DFT results

PBEsol predicts that Al3Co7Fe2 (space group Immm, no. 71) has an average bond length from Co to its 8 closest atoms of 2.432 Å.

r²SCAN gives Co6FeHf2 (space group C2/m, no. 12) an average bond length from Co to its 8 closest atoms of 2.528 Å.

r²SCAN gives Al8Cu3Co3Ni2 (space group Amm2, no. 38) an average bond length from Co to its 8 closest atoms of 2.496 Å.

PBEsol gives NiCo2Al12 (space group C2/m, no. 12) an average bond length from Co to its 8 closest atoms of 2.471 Å and an average bond length from Ni to its 8 closest atoms of 2.485 Å.